Crystal & Space group & Functional & Bulk modulus B [GPa] \\
\hline
CN$_2$NbTi$_2$ & Imm2 & PET-OMAD-S (machine-learned potential) & 259 \\
AgMgSrZn & R3m & DFT-PBEsol & 36 \\
Al$_3$CoNiPt & P4mm & hybrid DFT (HSE06) & 190 \\
InRu$_3$Ti$_2$ & P4/mmm & PET-MAD-S 1.6 (machine-learned potential) & 177 \\
TiTa2W3N6 & P3m1 & DFT-PBEsol & 366 \\
Ge$_2$MoNb & P3m1 & DFT-PBEsol & 179 \\
AgBa$_2$CCo & P4/mmm & MACE-MPA-0 (machine-learned potential) & 44 \\
AgAlO$_4$Si & I$\bar{4}$ & DFT-PBEsol & 80 \\
CN$_2$Nb$_2$Ti & I4mm & PET-OMAD-S (machine-learned potential) & 274 \\
HgZnSe2 & Pmn21 & DFT-PBEsol & 56 \\
CdHgSTe & Pm & DFT-PBEsol & 49 \\
Al$_2$Mg$_2$NiPd$_3$ & I4mm & PET-OMat-S (machine-learned potential) & 110 \\
C$_4$TaV$_3$ & Pm$\bar{3}$m & BEEF-vdW & 303 \\
AsCdNa & P$\bar{6}$m2 & DFT-PBEsol & 33 \\
S$_3$Se$_3$Y$_4$ & Pmc2$_1$ & DFT-PBEsol & 74 \\
CuGdGe$_2$Mn & I$\bar{4}$m2 & PET-OMat-S (machine-learned potential) & 87 \\
MgSSe$_2$Zn$_2$ & I$\bar{4}$m2 & DFT-PBEsol & 63 \\
Al$_2$AuCaGa & I4mm & hybrid DFT (HSE06) & 76 \\
GaPt$_2$Sc & P4/mmm & HSE12 & 170 \\
Ba$_2$GaO$_6$Ta & Fm$\bar{3}$m & PET-MAD-S 1.6 (machine-learned potential) & 165 \\
AgBi$_2$K$_2$Rb$_3$ & R$\bar{3}$m & revPBE0 & 12 \\
GePd$_4$Si & P4/mmm & MACE-MPA-0 (machine-learned potential) & 130 \\
AgAl$_3$Ge$_2$La$_3$ & P$\bar{6}$2m & PET-MAD-S 1.6 (machine-learned potential) & 66 \\
Ag$_2$BaGaZn & I4mm & PET-OMAD-S (machine-learned potential) & 55 \\
Hg2Zn3S4Se & R3m & DFT-PBEsol & 65 \\
CuGe$_2$PdSr & I$\bar{4}$m2 & hybrid DFT (HSE06) & 81 \\
Ca3ZnAl3Ga2 & P-62m & SevenNet-0 (machine-learned potential) & 49 \\
Cd$_3$Te$_4$Zn & R3m & PET-OMAD-S+D3(BJ) (machine-learned potential) & 47 \\
Cu5Ag & P-6m2 & EAM (force field) & 116 \\
NbMoSiGe & Pmm2 & PET-OMAD-S (machine-learned potential) & 171 \\
InPt$_2$Zr & Fm$\bar{3}$m & DFT-PBEsol & 182 \\
InCoF6 & R-3 & DFT-PBEsol & 24 \\